Simulation summary

| formula | space group | system | theory | remark | surface energy σ [J m⁻²] |
|---|---|---|---|---|---|
| orthorhombic CaHOF | #31 | (100)-oriented surface, 10.6 Å thick | DFT (LDA) | - | 0.99 |
| hexagonal Pd<sub>6</sub>Sn<sub>2</sub>Si | #189 | (10-10)-oriented surface, 6.0 Å thick | OFR2 | doubtful: it includes the strain energy of another functional's geometry | 1.34 |